Simulation summary

At the DFT-PBEsol level, Pt$_{3}$Ge$_{2}$ (Cmcm) (r2SCAN structure, axes a < c < b) shows a Fermi velocity averaged over the Fermi surface of 6.97 ×10⁵ m/s.
According to optB88-vdW//rev-vdW-DF2, TiI4* + AlCl3* -> AlCl3I* + TiI3* on γ-TiAl(110) with Al termination (remark: this method puts whole depositions too far uphill; an adsorbed state has a lower form, perhaps behind a barrier) has a surface reaction energy ΔE, each adsorbate in its own cell of -0.79 eV.
According to ωB97M-V//PBE0-D3(BJ), gaseous Rh(hfac)(C2H4)2 (hfac: hexafluoroacetylacetonato) has a ground-state 2S+1 of 1.
According to DFT-PBEsol, rutile TiO2 with 1 In for Ti and 1 V for Ti in 8 formula units (lowest arrangement found, stress-free, space group P1, the ideal rutile cell's axes a ≤ b) (remark: the same calculation in PBEsol on the r2SCAN+rVV10 structure missed its lab check) has an optical relative permittivity parallel to a of 6.52, a clamped-ion permittivity along the b axis of 6.45 and a high-frequency dielectric constant along c of 7.74.
According to optB88-vdW//r2SCAN+rVV10, MoO2Cl2 adsorbed on bare cubic TaN(100), distorted (1.54 nm² cell) (remark: not checked against measurements; its electronic state is in doubt; the ideal slab's distortion is peculiar to this cell) has a molecular adsorption energy (negative if bound) of -5.98 eV.
At the hybrid DFT (HSE06) level, a complex of a nitrogen-site vacancy and oxygen substituting for nitrogen (V$_{\mathrm{N}}$–O$_{\mathrm{N}}$) in aluminium nitride (charge +1, spin 1/2, about Cs symmetry, nucleus: N with 4 Al at 1.88 to 1.89 Å, 4.75 Å from the atom with the most spin, mean of 2 alike) shows a site-projected net spin of p character (PAW sphere) of 0.018 electrons.
According to r2SCAN on r2SCAN+rVV10 geometries, a Si atom (bonded to 2 C and 2 N) of intact adsorbed SiMe2(NMe2)2 on bare α-Al2O3(0001) (coverage 0.73 per nm²) (remark: at best metastable, as a reacted form is lower) has a ground-state QTAIM charge of Si of 2.87 e, a Bader charge of Si with the core hole (hole charge included) of 2.11 e and a Bader electron gain ΔN of the adsorbate in response to core ionization (overestimates the transferred charge) of 0.11.
According to transition-state theory on r2SCAN+rVV10, the reaction Ta(NMe2)5 → C10H29N5Ta* + H* (by C-H scission; Ta(NMe2)5 = pentakis(dimethylamido)tantalum) at a full inhibitor layer of (dimethylamino)trimethylsilane (bound by SiMe3(NMe2) → SiC5H14N* + ½ H2; 1.9 per nm²), less one molecule per cell, on Ru(0001) (clean surface) (1.57 nm² cell, gas at 10 Pa) (remark: not checked against measurements; assumes that the H is carried off; with estimated vibrations) has a lg(r$_{net}$ / s⁻¹) per site, competing pathways excluded, T = 150 °C of 2.3, a lg(r$_{net}$ / s⁻¹) per site, competing pathways excluded, T = 250 °C of 1.2 and a lg(r$_{net}$ / s⁻¹) per site, competing pathways excluded, T = 350 °C of 0.0.
According to hybrid DFT (HSE06), a Si dangling bond (backed by three N) with added Cl near the interface of SiO2 on Si3N4 (6.8 Å into the amorphous Si3N4 from interface 1) (remark: one site in one model; a metastable level; the glass itself may hold the carrier; a lower structure may be missing; this method missed its lab check) has a thermodynamic charge-state transition energy (+1/0) measured from the valence band top of amorphous Si$_{3}$N$_{4}$ of 0.23 eV.
According to DFT (r2SCAN), a Si dangling bond (backed by two Si and one Ge, a model of the Pb1 centre) near the interface of SiO$_{2}$ on Si$_{0.75}$Ge$_{0.25}$(001) coherently strained to Si (1.0 Å into the Si0.75Ge0.25 from interface 1, total charge 0, reaction: Si• + HCl → Si-Cl + H) (remark: one path at one site in one model; not checked against measurements) has an E$_{IS}$ relative to neutral DB + HCl(g) of -0.02 eV, an E$_{FS}$ − E(DB⁰) − E(HCl, gas) of 1.31 eV and a reaction energy for infinitely separated reactants and products of 1.40 eV.
According to rev-vdW-DF2, an adlayer of NH2 on Mo(111) (1.2 nm² cell) has a ΔE$_{f}$ per adsorbate at 13.3 nm^-2 vs. NH$_{3}$(g) and H$_{2}$(g), mean of -0.72 eV and a ΔE$_{f}$ per adsorbate at 17.5 nm^-2 vs. NH$_{3}$(g) and H$_{2}$(g), mean of -0.40 eV.
At the rev-vdW-DF2 level, F at a subsurface interstitial site of Si-terminated C54-TiSi$_{2}$(111) (axes a < b < c, 1.5 F atoms/nm², most stable site up to 2.15 Å deep) (remark: the clean surface is partly reconstructed) shows a maximum host-atom displacement of 0.87 Å and a host strain energy E$_{strain}$ of 1.58 eV.
According to rev-vdW-DF2//r2SCAN+rVV10, bis(ethylbenzene)molybdenum adsorbed on Pt(111) (clean surface) (1.07 nm² cell) (remark: this method missed its lab check on desorption; a structure isn't fully relaxed; crowded by its periodic images; its electronic state is in doubt; the adsorbed molecule has a nearly broken bond) has a molecular adsorption energy (negative if bound) of -2.86 eV.
According to DD-RSH-CAM, strontium substituting for aluminum (Sr$_{\mathrm{Al}}$) in aluminium arsenide (remark: this method missed its lab check) has a most positive thermodynamically stable charge state of 1 e and a lowest stable charge state q of -1 e.
According to RPBE//rev-vdW-DF2, additional Si adatom on Rh(111) already carrying 10.2 Si atoms/nm² (1.57 nm² cell) (remark: the same calculation in rev-vdW-DF2 missed its lab check on clean surfaces; the surface itself rearranges; an adsorbed state may be short-lived) has an energy of formation from SiH$_{4}$(g) and H$_{2}$(g) of -0.47 eV.
According to r2SCAN on r2SCAN+rVV10 geometries, one Ne atom in Si$_{30}$C$_{10}$O$_{55}$H$_{30}$ model of organosilicate glass (SiCOH) with a methyl-to-silicon ratio of 1:3 (at one cell's bottleneck, in a ring of 9 Si and 9 O atoms, centred 2.15 Å from the nearest atom of the undisturbed glass, closest contact Ne to H 2.27 Å) (remark: not checked against measurements; the glass is a bond-switching model) has a permeation barrier (highest point on the lowest-barrier path through the glass, relative to the free gas) of 0.13 eV and a migration energy E$_{m}$ (deepest site to the peak of the lowest-barrier path across the glass) of 0.18 eV.